Simulation summary

| Compound | Space group | System | Functional | Remark | Result | measured |
|---|---|---|---|---|---|---|
| NaHS | R3m, rhombohedral | - | rVV10 | - | calculated largest eigenvalue gap in the neighborhood of the Fermi level 3.090 eV; calculated energy gap between occupied and unoccupied states 3.090 eV | - |
| Mg<sub>12</sub>PdIn<sub>3</sub> | P4/mmm, tetragonal | Ca<sub>Mg</sub> (site 1 of 5), 4.17% Ca | r2SCAN | - | DOS near E<sub>F</sub> (about ±0.4 eV) 0.406 states/eV per atom | - |
| Ag<sub>2</sub>ZnGeTe<sub>4</sub> | I-42m, tetragonal | neutral V<sub>Zn</sub>, 32-atom cell | r2SCAN | - | average nearest-neighbor outward relaxation at the defect site -0.185 Å; largest displacement of a host atom 0.196 Å | - |
| HfSn<sub>2</sub>S<sub>4</sub>Se<sub>2</sub> | C2/m, monoclinic | atomically thin sheet, 1 layer | optB86b-vdW | - | hole eff. mass (directional harmonic avg.) 0.222 mₑ | - |
| MgYSc4 | P4/mmm | (110) surface, 9.4 Å film | r2SCAN+D3(BJ)+SOC | - | DOS near E<sub>F</sub> (about ±0.2 eV) 1.761 states/eV per atom | - |
| PbVAsO<sub>6</sub> | P312, trigonal | (11-20) slab, 10.0 Å film | r2SCAN | - | calculated direct band gap 1.778 eV | - |
| Ag<sub>3</sub>AuSe<sub>2</sub> | I4<sub>1</sub>32, cubic | Bi<sub>Se</sub>, 1 in 8 | r2SCAN | - | substitutional energy 1.25 eV | - |
| ordered In<sub>0.4</sub>Ga<sub>0.2</sub>Al<sub>0.4</sub>N | I-4m2, tetragonal | neutral Ga<sub>Al</sub>, 50-atom cell | HSE06 | - | calculated largest eigenvalue gap in the neighborhood of the Fermi level 2.038 eV; calculated energy gap between occupied and unoccupied states 2.038 eV | - |
| MgGd<sub>3</sub>AlS<sub>7</sub> | P6<sub>3</sub>, hexagonal | neutral S<sub>i</sub>, 24-atom cell | PBEsol | - | largest displacement of a host atom 0.605 Å | - |
| Ni2GeO4 | Fd-3m | Mn substituting for Ge, 1 in 8 | r2SCAN+rVV10 | doubtful: the result may have an error that comes from the set-up or the analysis | largest local magnetic moment (spin contribution) 3.138 μB | - |
| SrAl<sub>2</sub>Ge<sub>2</sub>O<sub>8</sub> | P-3, trigonal | (10-11) slab, 11.9 Å film | HSE06 | - | surface energy 1.15 J/m² | - |
| Ti<sub>3</sub>MoCo<sub>2</sub> | Cmmm, orthorhombic | - | r2SCAN | - | formation energy -0.30 eV atom⁻¹ | - |
| SrAgCu<sub>2</sub>Sb<sub>2</sub> | P-3m1, trigonal | - | PBEsol | - | V/N 21.3 A^3/atom | - |
| double perovskite Ba2YSbO6 | Fm-3m | Bi substituting for Sb, 1 in 4 | HSE06 | doubtful: it includes the strain energy of another functional's geometry | substitutional energy 3.03 eV | - |
| TiNb<sub>2</sub>WC<sub>2</sub> | Pm, monoclinic | Si<sub>C</sub> (next to 5 Nb and 1 Ti), 1 in 8 | vdW-DF3-opt2 | - | DOS near E<sub>F</sub> (about ±0.4 eV) 0.560 states/eV per atom | - |
| Mg2ZnS2Se | Cmc21 | (100) surface, 6.0 Å film | HISS | - | calculated direct band gap 4.211 eV | - |
| cinnabar CdTe | P3121 | Ru substituting for Cd, 1 in 12 | HSEsol | - | calculated largest eigenvalue gap in the neighborhood of the Fermi level 0.541 eV; calculated energy gap between occupied and unoccupied states 0.541 eV; total spin moment m<sub>s</sub> of the cell 2 μB; largest local magnetic moment (spin contribution) 1.560 μB | undoped CdTe (F-43m): band gap 1.47 eV (300 K) |
| B<sub>5</sub>P<sub>2</sub>As<sub>2</sub>Sb | R3m, rhombohedral | neutral V<sub>As</sub> (site 1 of 2), 30-atom cell | WC | doubtful: the moment doesn't fit the electron count, so bands are partly filled on this k-mesh | total spin moment m<sub>s</sub> of the cell 0.862 μB; largest local magnetic moment (spin contribution) 0.046 μB | - |
| Mg<sub>2</sub>InY<sub>3</sub>Zn<sub>3</sub> | Amm2, orthorhombic | - | PET-OMAD-S (machine-learned potential) | - | V/N 21.7 A^3/atom | - |
| Rb<sub>2</sub>TeBr<sub>6</sub> | I4/m, tetragonal | S<sub>Br</sub> (1-fold site), 1 in 24 | r2SCAN | - | total spin moment m<sub>s</sub> of the cell 1 μB; largest local magnetic moment (spin contribution) 0.205 μB | - |
| Zr<sub>5</sub>Sc<sub>3</sub>Fe<sub>2</sub>Co<sub>6</sub> | C2, monoclinic | - | PBEsol+DMFT | - | calculated E<sub>g</sub> 0.00 eV | - |
| ordered PbSe<sub>0.375</sub>S<sub>0.375</sub>Te<sub>0.25</sub> | F222, orthorhombic | - | HSEsol | doubtful: it includes the strain energy of another functional's geometry | energy relative to the composition-weighted average of Pb<sub>4</sub>Se<sub>3</sub>Te and Pb<sub>4</sub>S<sub>3</sub>Te in their Fmmm forms 13.58 meV per atom | - |
| ordered Ba<sub>0.5</sub>Sr<sub>0.5</sub>LaNiO<sub>4</sub> | Amm2, orthorhombic | - | r2SCAN-L | doubtful: it includes the strain energy of another functional's geometry | formation energy -2.55 eV atom⁻¹ | - |
| ordered Si<sub>0.5</sub>Ge<sub>0.25</sub>Sn<sub>0.25</sub> | R-3m, rhombohedral | Co<sub>Si</sub> (next to 3 Ge and 1 Sn), 1 in 16 | HSE06 | doubtful: it includes the strain energy of another functional's geometry | substitutional energy 2.32 eV | - |
| Ga<sub>2</sub>NP | Pmc2<sub>1</sub>, orthorhombic | (110) slab, 9.1 Å film | HISS | - | electron affinity 3.42 eV | - |
| SrCa<sub>2</sub>Zn<sub>2</sub>Si<sub>2</sub> | R-3m, rhombohedral | (11-20) slab, 6.3 Å film | r2SCAN | - | surface energy 0.93 J/m² | - |
| Fe<sub>2</sub>Pt<sub>5</sub>Ni<sub>7</sub> | P4/mmm, tetragonal | - | HSE06 | - | DOS near E<sub>F</sub> (about ±0.4 eV) 0.345 states/eV per atom; spin polarisation in the vicinity of the Fermi level -34.63 %; largest local magnetic moment (spin contribution) 3.415 μB | - |
| Ca<sub>3</sub>Zr<sub>3</sub>Te<sub>3</sub>S<sub>2</sub>O<sub>16</sub> | P1, triclinic | middle pair | r2SCAN | - | pair interaction energy (negative = attractive) -0.110 eV | - |
| Ta<sub>2</sub>Ru<sub>3</sub>Al | P4/mmm, tetragonal | (101) slab, 11.8 Å film | optB88-vdW | doubtful: it includes the strain energy of another functional's geometry | surface energy 3.06 J/m² | - |
| La<sub>6</sub>CoZn<sub>2</sub> | P-62m, hexagonal | neutral V<sub>La</sub> (14-fold site), 27-atom cell | PBEsol | - | DOS near E<sub>F</sub> (about ±0.4 eV) 1.150 states/eV per atom | - |
| Mg<sub>3</sub>Y<sub>2</sub> | P4/mmm, tetragonal | (110) slab, 7.9 Å film | HSEsol | - | DOS near E<sub>F</sub> (about ±0.2 eV) 0.802 states/eV per atom | - |
| La<sub>3</sub>GeS<sub>2</sub> | P-3m1, trigonal | (11-20) slab, 6.4 Å film | PBEsol | - | surface energy 1.16 J/m² | - |